Simulation summary

Q: What does PBEsol give for GaGeTe3 (space group P21/m)?
A: The density of states within about 0.2 eV of the Fermi energy is 0.404 states/eV per atom.

Q: What does LDA give for PbGeP2 (space group I-42d)?
A: The density of states within about 0.2 eV of the Fermi energy is 0.056 states/eV per atom.

Task: estimate the r2SCAN result for Co3Ti2S2 (space group R-3m) (on the lattice of Co3Sn2S2).
Answer: density of states within about 0.2 eV of the Fermi energy 0.389 states/eV per atom, spin polarization near the Fermi level 73.10 % and maximum local spin moment 0.792 μB

Q: What does PBEsol give for LaTa2Ge2 (space group I4/mmm) ((100)-plane biaxial strain: -0.75%)?
A: The density of states within about 0.2 eV of the Fermi energy is 0.335 states/eV per atom, the strain energy per atom is 1.009 meV atom⁻¹ and the average in-plane stress (σ_xx + σ_yy)/2 (tensile > 0) is -0.977 GPa.

Q: What does revTPSS give for NbFe2 (space group Fd-3m)?
A: The density of states within about 0.2 eV of the Fermi energy is 1.251 states/eV per atom, the spin polarization near the Fermi level is -7.32 % and the maximum local spin moment is 1.686 μB.

Task: estimate the LAK result for Ti2CoRuSi2 (space group R3m).
Answer: density of states within about 0.2 eV of the Fermi energy 0.564 states/eV per atom

Q: What does r2SCAN give for Cs2WI6 (space group Fm-3m)?
A: The density of states within about 0.2 eV of the Fermi energy is 1.267 states/eV per atom, the shear modulus (VRH average) is 5.75 GPa, the Hill Young's modulus E_H is 14.70 GPa, the elastic stiffness coefficient c11 is 15.98 GPa, the elastic stiffness coefficient c12 is 8.68 GPa and the elastic stiffness coefficient c44 is 7.79 GPa.

Q: What does LDA give for LaCuNiGe2 (space group I-4m2)?
A: The density of states within about 0.2 eV of the Fermi energy is 0.452 states/eV per atom.

Task: estimate the r2SCAN+rVV10 result for Ni3AgSn2Sb (space group Cm) ((100)-plane biaxial strain: -1.5%).
Answer: density of states within about 0.2 eV of the Fermi energy 0.428 states/eV per atom, strain energy per atom 4.115 meV atom⁻¹ and average in-plane stress (σ_xx + σ_yy)/2 (tensile > 0) -2.473 GPa

Task: estimate the PBEsol result for Sr2FeMoSe6 (space group Fm-3m).
Answer: density of states within about 0.2 eV of the Fermi energy 0.901 states/eV per atom, spin polarization near the Fermi level -3.57 % and maximum local spin moment 2.886 μB

Q: What does HSE06 give for V3MoN2 (space group P3m1)?
A: The density of states within about 0.2 eV of the Fermi energy is 0.452 states/eV per atom.

Task: estimate the MS2 result for Hf3TaP4 (space group P3m1).
Answer: density of states within about 0.2 eV of the Fermi energy 0.310 states/eV per atom

Task: estimate the BEEF-vdW result for InGa2Se4 (space group P-42m) ((100)-plane biaxial strain: +2.4%).
Answer: density of states within about 0.2 eV of the Fermi energy 0.348 states/eV per atom, strain energy per atom 0.683 meV atom⁻¹ and average in-plane stress (σ_xx + σ_yy)/2 (tensile > 0) 0.124 GPa

Task: estimate the PBEsol result for Y2RePt3Si4 (space group P-4m2) ((001)-plane biaxial strain: +3%).
Answer: density of states within about 0.2 eV of the Fermi energy 0.386 states/eV per atom, strain energy per atom 23.24 meV atom⁻¹ and average in-plane stress (σ_xx + σ_yy)/2 (tensile > 0) 7.255 GPa

Task: estimate the r2SCAN result for Ti5In4 (space group I4/mmm).
Answer: density of states within about 0.2 eV of the Fermi energy 0.645 states/eV per atom

Task: estimate the vdW-DF3-opt2 result for LaAuGa6 (space group P4/mmm) (+3% biaxial strain in the (001) plane).
Answer: density of states within about 0.2 eV of the Fermi energy 0.304 states/eV per atom

Task: estimate the vdW-DF2 result for Tl2CrFCl3 (space group Immm).
Answer: density of states within about 0.2 eV of the Fermi energy 0.255 states/eV per atom, spin polarization near the Fermi level 100 % and maximum local spin moment 3.803 μB

Task: estimate the HSE06 result for Yb2AgAuIn4 (space group Amm2) (remark: doubtful).
Answer: density of states within about 0.2 eV of the Fermi energy 0.252 states/eV per atom

Task: estimate the v2-sregTM result for Mg3Y4Ga (space group P4/mmm) (+4.5% biaxial strain in the (001) plane).
Answer: density of states within about 0.2 eV of the Fermi energy 1.014 states/eV per atom

Q: What does optB88-vdW give for Al4Ni3Ag (space group P-4m2) ([001] axis strained uniaxially by -0.8%)?
A: The density of states within about 0.2 eV of the Fermi energy is 0.347 states/eV per atom.

Task: estimate the r2SCAN result for Ta7Mo (space group I4/mmm) (+1% biaxial strain in the (001) plane).
Answer: density of states within about 0.2 eV of the Fermi energy 1.143 states/eV per atom and average in-plane stress (σ_xx + σ_yy)/2 (tensile > 0) 2.224 GPa

Q: What does OFR2 give for BaAgBr6 (space group C2/m)?
A: The density of states within about 0.2 eV of the Fermi energy is 0.368 states/eV per atom.

Task: estimate the HSE06 result for La3Ru2Ge3 (space group C2/m) ((010)-plane biaxial strain: +2%).
Answer: density of states within about 0.2 eV of the Fermi energy 0.304 states/eV per atom, strain energy per atom 7.959 meV atom⁻¹ and average in-plane stress (σ_xx + σ_yy)/2 (tensile > 0) 2.619 GPa

Task: estimate the r2SCAN result for ZnFe3S4 (space group P-43m) (remark: not the ground state; doubtful).
Answer: density of states within about 0.2 eV of the Fermi energy 1.054 states/eV per atom, shear modulus (VRH average) 24.40 GPa, Hill Young's modulus E_H 66.14 GPa, elastic stiffness coefficient c11 133.3 GPa, elastic stiffness coefficient c12 47.62 GPa and elastic stiffness coefficient c44 16.43 GPa

Q: What does optB88-vdW give for Si (space group Pm-3m) ((001) in-plane biaxial strain of +2.25%, no out-of-plane cell relaxation)?
A: The density of states within about 0.2 eV of the Fermi energy is 0.472 states/eV per atom and the average electron speed at the Fermi level is 12.62 10⁵ m/s.

Task: estimate the LDA result for SnPtS2Te2 (space group P2/m) ((001)-plane biaxial strain: -2.4%).
Answer: density of states within about 0.2 eV of the Fermi energy 0.348 states/eV per atom, strain energy per atom 7.576 meV atom⁻¹ and average in-plane stress (σ_xx + σ_yy)/2 (tensile > 0) -2.018 GPa

Task: estimate the LAK result for CdSnS (space group P3m1) (+2.4% biaxial strain in the (0001) plane, other dimensions held).
Answer: density of states within about 0.2 eV of the Fermi energy 0.294 states/eV per atom and average electron speed at the Fermi level 6.416 10⁵ m/s

Q: What does HSE06 give for Sc4ZrZn5 (space group P4/mmm)?
A: The density of states within about 0.2 eV of the Fermi energy is 0.537 states/eV per atom, the shear modulus (VRH average) is 52.45 GPa, the Hill Young's modulus E_H is 130.2 GPa, the elastic stiffness coefficient c11 is 120.2 GPa, the elastic stiffness coefficient c12 is 69.33 GPa and the elastic stiffness coefficient c13 is 62.94 GPa.

Task: estimate the PBEsol result for NiCo5Al4 (space group P4/mmm) (P = 5 GPa).
Answer: density of states within about 0.2 eV of the Fermi energy 0.643 states/eV per atom, spin polarization near the Fermi level -46.36 % and maximum local spin moment 0.869 μB

Task: estimate the PBEsol result for NiCuZn2Se4 (space group I-42m).
Answer: density of states within about 0.2 eV of the Fermi energy 0.641 states/eV per atom

Q: What does r2SCAN+SOC give for Ca2Ir4InGe3 (space group P-4m2)?
A: The density of states within about 0.2 eV of the Fermi energy is 0.430 states/eV per atom.

Q: What does SCAN give for TaPt (space group Pm-3m)?
A: The density of states within about 0.2 eV of the Fermi energy is 1.234 states/eV per atom and the average electron speed at the Fermi level is 5.023 10⁵ m/s.